Calculated properties

With HISS, we obtain for an O_As substitution at an As dangling-bond site (one As, one Ga and one In back-bond) near the Al<sub>2</sub>O<sub>3</sub>/As-terminated In<sub>0.5</sub>Ga<sub>0.5</sub>As(001) interface (within In<sub>0.5</sub>Ga<sub>0.5</sub>As at 1.3 Å from interface 2, formed by Al<sub>2</sub>O<sub>3</sub> and the lower In<sub>0.5</sub>Ga<sub>0.5</sub>As(001) surface terminated by arsenic) (remark: one site in one model; shallow levels aren't counted; the defect moves or rebonds away from this site) an equilibrium charge state with E<sub>F</sub> = E<sub>VBM</sub> of In<sub>0.5</sub>Ga<sub>0.5</sub>As of 0.00 e and a stable defect charge state at E<sub>F</sub> = E<sub>C</sub> of In<sub>0.5</sub>Ga<sub>0.5</sub>As of -2 e.